At the DFT-r2SCAN level, Cu3MgCa3 (#11) shows a Cu 3d orbital occupancy per atom of 9.9 and a mean energy of the filled copper 3d states measured from the Fermi level of -3.12 eV.

According to DFT-r2SCAN, Al3Ta2Hf4C3 (#15) has a Hf 5d orbital occupancy per atom of 3.0, a mean energy of the filled hafnium 5d states measured from the Fermi level of -2.88 eV, a Ta 5d orbital occupancy per atom of 3.8, a mean energy of the filled tantalum 5d states measured from the Fermi level of -3.03 eV, an Al 3p orbital occupancy per atom of 2.3 and a mean energy of the filled aluminum 3p states measured from the Fermi level of -2.69 eV.

According to DFT-r2SCAN, NaBiC2O6 (#15) has an O 2p orbital occupancy per atom of 4.8 and a normalized first moment of the occupied O 2p projected density of states about the VBM of -3.25 eV.

According to DFT-r2SCAN, Ni3VTi4 (#123) has a Ti 3d orbital occupancy per atom of 2.9, a mean energy of the filled titanium 3d states measured from the Fermi level of -2.07 eV, a V 3d orbital occupancy per atom of 3.9, a mean energy of the filled vanadium 3d states measured from the Fermi level of -1.62 eV, a Ni 3d orbital occupancy per atom of 8.8 and a mean energy of the filled nickel 3d states measured from the Fermi level of -2.64 eV.